{"formula": "gaseous GeH2Ph⁺", "case": "singlet, cation of: dihydrido(phenyl)germanium", "xc": "ωB97X-D3(BJ)", "distance from central Ge to ligand H [Å]": 1.523, "distance from central Ge to ligand C [Å]": 1.846, "angle between the Ge–C and Ge–H bonds [deg]": 121, "bond angle ∠(H–Ge–H) [deg]": 118}